Simulation summary

Within r²SCAN, Li7NbTe2 (space group P4/nmm) is found to have a D_calc of 3.02 g/cm³, an energy relative to competing phases of 64 meV/atom, a cohesive energy (E_coh) of 2.86 eV/atom and a density of states at the Fermi energy of 0.16 per eV per atom.
hexagonal Zn3YN3 (space group P63/mmc) was studied in HSE06, where its net spin moment equals 0.00 μB per atom.
trigonal TlGe3TeI5 (space group P3m1) was studied in HSE06, where its theoretical smallest direct gap equals 1.28 eV.
LaRu2GeSi (space group I4mm) was studied in GGA-PBEsol, where its ρ(300 K) equals 16.4 uOhm cm.
Within r²SCAN, tetragonal Rb3NbO8 (space group I-42m) is found to have a D_calc of 3.95 g/cm³, an energy relative to competing phases of 79 meV/atom and a cohesive energy (E_coh) of 4.14 eV/atom.
Within r²SCAN, LaAgGeS4 (space group Ama2) is found to have a mean atomic volume of 23.2 Å³ per atom.
tetragonal TaLuCN (space group P4/nmm) was studied in LDA, where its mean atomic volume equals 11.6 Å³ per atom.
Within r²SCAN, hexagonal LuCsO2 (space group P63/mmc) (temperature: 300) is found to have a lattice thermal conductivity along the most conductive direction at room temperature (BTE, r2SCAN) of 9.44 W/m-K, a 300 K lattice thermal conductivity (LTC) in the lowest-κ direction from r2SCAN Boltzmann transport calculations of 5.62 W/m-K, a ratio of maximum to minimum directional lattice thermal conductivity at room temperature from the Boltzmann transport equation with the r2SCAN functional of 1.68, a lattice contribution to the thermal conductivity at room temperature (directional average, single isotope per element, r2SCAN + BTE) of 8.17 W/m-K, a mean relative spectral width of the phonon modes at room temperature from Boltzmann transport theory at the r²SCAN level of 2.6 % and a MFP below which phonons contribute 50% of κ_lat at room temperature (r²SCAN, BTE) of 24.0 nm.
hexagonal AlHg5 (space group P63/mmc) was studied in r²SCAN, where its ΔHf equals 0.08 eV/atom.
rhombohedral InNaS2 (space group R-3m) was studied in r2SCAN, quasi-harmonic to first order, where its average linear CTE at room temperature (r2SCAN) equals 18.5 ppm/°C, its r2SCAN Grüneisen parameter γ at room temperature equals 1.53, its r2SCAN a-axis CTE at room temperature equals 15.1 ppm/°C, its r2SCAN b-axis CTE at room temperature equals 15.1 ppm/°C and its r²SCAN linear thermal expansion coefficient αc at room temperature equals 25.5 ppm/°C.
Within GGA-PBEsol, monoclinic TiMgHo2O6 (space group P21/c) is found to have a ΔHf of -3.35 eV/atom.
rhombohedral ZnMg2TeO6 (space group R3) was studied in an optimally tuned hybrid (PBE-based), where its optimally tuned αSR equals 27.9 % and its second central moment of the Wannier function used in the tuning procedure equals 0.92 Å².
cubic Bi3La3CaTe (space group Pm-3m) was studied in r²SCAN, where its mean atomic volume equals 36.0 Å³ per atom.
LiCuS (space group P4/nmm) was studied in HSE06, where its theoretical smallest direct gap equals 2.33 eV.
Within r2SCAN+rVV10, monoclinic SnRb2Cl4 (space group C2/m) is found to have a net spin moment of 0.00 μB per atom.
rhombohedral TiMgO2 (space group R3m) (temperature: 300) was studied in Boltzmann equation in PET-MAD (on a structure that the potential relaxed and DFT didn't), where its mean phonon thermal conductivity κph at room temperature from the Peierls-Boltzmann equation with a learned interatomic potential equals 29.80 W/m-K, its lattice thermal conductivity (LTC) along the highest-LTC direction, MLFF-based BTE, 300 K equals 34.90 W/m-K, its lowest directional lattice thermal conductivity at room temperature from the Boltzmann transport equation with a machine-learning interatomic potential equals 19.7 W/m-K, its κL anisotropy (max/min) at room temperature from the phonon BTE with an ML potential equals 1.77, its average isotopically pure lattice thermal conductivity at room temperature (BTE, machine-learning potential) equals 33.40 W/m-K and its average phonon linewidth-to-frequency ratio at room temperature from the Boltzmann transport equation with a machine-learned interatomic potential equals 0.5 %.